Simulation summary

cubic HfNiCuIn [F-43m], -2% biaxial strain in the (001) plane / r2SCAN / density of states within about 0.2 eV of the Fermi energy: 0.397 states/eV per atom / average electron speed at the Fermi level: 4.426 10⁵ m/s / total energy per atom referenced to zero strain: 5.520 meV per atom / average in-plane normal stress (+ tensile, − compressive): -3.095 GPa
orthorhombic V2MoSi [Ama2] / r2SCAN / unit cell dimension a: 4.725 angstrom / cell parameter along the b axis: 6.720 angstrom / lattice parameter c: 6.726 angstrom / ρ_calc: 7.026 g/cm³ / average distance from each atom to its closest neighbor: 2.429 angstrom
monoclinic VTaC [P21/m], on the lattice of TiTaC / r²SCAN+SOC / density of states within about 0.2 eV of the Fermi energy: 0.372 states/eV per atom
hexagonal MoCu2 [P6/mmm] / HSE06 / bulk modulus: 192 GPa